First-principles data

1. PbB2SiO6 (R-3): PBEsol C13 96.25 GPa, C33 140.2 GPa, C44 42.85 GPa, Hill-averaged Poisson ratio 0.300, longitudinal acoustic velocity (polycrystalline average) 6.380 km/s, polycrystalline transverse sound velocity 3.411 km/s
2. Li2GeSe3 (Imm2, orthorhombic), +2% biaxial (001) strain at constant perpendicular cell length: PET-MAD-S 1.6+D3(BJ) (machine-learned potential) energy relative to the unstrained structure 4.163 meV per atom, direction-averaged in-plane stress σ_ip (positive for tension) 1.386 GPa
3. Pb6S3Se2Te (C2/m): PBEsol (remark: without LO-TO splitting) ω_max(Γ) 185 cm-1
4. sodium magnesium gold fluoride (NaMgAuF6) (P312, trigonal): PBEsol (remark: doubtful: two programs disagree under PBEsol) lowest zone-center optical phonon frequency (negative if imaginary) -209.1 cm-1